With DFT-LDA, we obtain for a sheet of CdCl<sub>2</sub> (+2% in-plane uniaxial strain perpendicular to the shortest lattice vector) (remark: without LO-TO splitting) a top zone-centre optical mode of 238 cm-1.
With MACE-MPA-0 (machine-learned potential), we obtain for a sheet of AlCuI<sub>4</sub> (+1% in-plane biaxial strain) (remark: without LO-TO splitting) a top zone-centre optical mode of 278 cm-1.